First-principles data

Zr4N3S (space group P63/mmc)
functional: r2SCAN meta-GGA
average volume of zirconium atoms by Bader partitioning: 12.2 Å³
average volume of nitrogen atoms by Bader partitioning: 12.8 Å³
average volume of sulfur atoms by Bader partitioning: 20.2 Å³

EuCd (space group Pm-3m)
functional: r2SCAN meta-GGA
d ln M/d ln V: 0.04
bulk modulus: 34.1 GPa

rhombohedral Bi<sub>2</sub>NiPtO<sub>6</sub> (space group R3)
functional: HSE06 hybrid DFT
calculated E<sub>g</sub>^dir: 2.51 eV
calculated band gap in the presence of spin-orbit coupling: 2.43 eV

monoclinic Ni<sub>2</sub>V<sub>4</sub>O<sub>9</sub> (space group Cc)
functional: r2SCAN+U shifted to the HSE06 gap
calculated optical absorption onset relative to E<sub>g</sub>: 0.01 eV
energy at which direct absorption first reaches 10 per micrometre: 1.68 eV
α<sub>dir</sub>(589 nm): 36 per μm
η<sub>max</sub> of an ideal 0.5 μm thick solar cell (direct transitions only): 29.7 %

tetragonal CsRb(N<sub>3</sub>)<sub>2</sub> (space group I422)
functional: r2SCAN shifted to the HSE06 gap
ordinary-ray index of refraction at a wavelength of 589 nm: 1.87
refractive index n<sub>c</sub> at 589 nm: 1.49

monoclinic Ag<sub>3</sub>SeS (space group C2/m)
functional: r2SCAN meta-GGA
ρ × λ (worst axis): 162 ×10⁻¹⁶ Ω m²

tetragonal LaSc<sub>3</sub>Ag<sub>4</sub> (space group P4/mmm)
functional: r2SCAN meta-GGA
L*: 72
color coordinate a*: 6
b* coordinate in CIELAB colour space: 1
CIELAB chroma C*: 6

monoclinic Li<sub>3</sub>Mg(CO<sub>3</sub>)(PO<sub>4</sub>) (space group P2<sub>1</sub>)
functional: r2SCAN shifted to the HSE06 gap
index of refraction for b-polarized light (589 nm): 1.52
principal refractive index at 589 nm (axis inclined 34° to c): 1.60
589 nm refractive index along an indicatrix axis inclined at 35° to a: 1.61

SmZn2Al2 (space group I4/mmm)
functional: r2SCAN meta-GGA
5d-projected electron count per Sm site in the occupied bands: 2.6
occupied Sm 5d band center relative to the Fermi level: -2.06 eV
3d-projected electron count per Zn site in the occupied bands: 9.9
occupied Zn 3d band center relative to the Fermi level: -7.69 eV
3p-projected electron count per Al site in the occupied bands: 2.7
occupied Al 3p band center relative to the Fermi level: -3.25 eV

triclinic Co<sub>2</sub>Sn<sub>13</sub> (space group P-1)
functional: r2SCAN meta-GGA
remark: metallic, and in good metals electrons carry most of the heat
ratio of bulk to shear moduli (K/G): 2.31
longitudinal elastic wave velocity (v<sub>l</sub>): 3.47 km/s
transverse wave speed c<sub>T</sub>: 1.82 km/s
average speed of sound: 2.04 km/s
characteristic Debye temperature Θ: 205 K
minimum lattice contribution to the thermal conductivity: 0.45 W/(m K)

triclinic Ni<sub>2</sub>PdSe<sub>4</sub> (space group P-1)
functional: r2SCAN meta-GGA
G-modulus: 30.8 GPa
tensile modulus: 82.0 GPa
Poisson ratio: 0.33
density: 6.98 g/cm³
bulk modulus: 77.5 GPa
universal anisotropy factor A<sub>U</sub>: 0.97

hexagonal Ca<sub>6</sub>GaSb<sub>2</sub> (space group P-62m)
functional: r2SCAN+rVV10
average volume of calcium atoms by Bader partitioning: 17.2 Å³
average volume of gallium atoms by Bader partitioning: 57.8 Å³
average volume of antimony atoms by Bader partitioning: 56.5 Å³